Q: What does DFT (PBEsol) give for the band of the torsion of SiH bonded to Si (mixed with the wag of H bonded to two Si; one mode per cell) at the reacting site after the step Si2H5* → SiH* + SiH4(g) (at two bonded surface atoms (Si-Si2H5 and Si-H)) on otherwise H-terminated Si(110) (cell area 1.3 nm²) (remark: the product may have lower forms; less sure, as it couples to atoms that were held)?
A: The harmonic normal-mode frequency is 426 cm^-1.